{"compound": "Al3 Ge1 Pd3 Pt1", "space_group": "No. 146", "method": "r²SCAN", "magnitude of the Al quadrupole coupling constant [MHz]": 5.48, "highest pure quadrupole resonance frequency of aluminum [MHz]": 1.58, "EFG tensor eigenvalue Vzz for Ge [×10²¹ V/m²]": -5.04, "EFG asymmetry parameter η at the Ge site": 0.00, "magnitude of the Ge quadrupole coupling constant [MHz]": 23.9, "highest pure quadrupole resonance frequency of germanium [MHz]": 3.98}